Task: estimate the M11 result for AlBP$_2$ (#31) (+2.4% uniaxial deformation along [001]).
Answer: computed E$_g$ (direct) 5.686 eV

Task: estimate the SevenNet-0 (machine-learned potential) result for MnHfN2 (P3m1).
Answer: lowest q = 0 optical phonon frequency ν$_{opt}$ (minus sign if imaginary) 101.4 1/cm

Task: estimate the DFT (r2SCAN) result for VMnAl (#107).
Answer: DOS within ~0.2 eV of E$_F$ 0.883 states/eV per atom and average Fermi velocity 2.514 10⁵ m/s

Q: What does WC give for NaBeAs (P-6m2)?
A: The directionally averaged hole effective mass (harmonic mean) is 0.521 m₀.

Q: What does PET-OMat-S (machine-learned potential) give for Y$_3$CuZn$_3$Si$_2$ (#189)?
A: The bulk elastic modulus is 81 GPa.

Task: estimate the mBJ result for LiSr$_2$AuO$_4$ (#123).
Answer: CBM effective mass 1.35 m₀

Q: What does DFT-PBEsol give for In2B5N6P (R3m) (remark: without LO-TO splitting)?
A: The highest optical phonon frequency at Γ is 1239 1/cm.

Q: What does EV93 give for YAgTe$_2$ (#164)?
A: The computed energy band gap is 0.8 eV.